formula; symmetry; system; functional; substitutional energy [eV]
monoclinic Al₇P₂As₂Sb₃; Cm; germanium incorporated on the arsenic sublattice (Ge_As) (site 1 of 2), sublattice concentration 1/6; PET-OMat-S (machine-learned potential); 1.44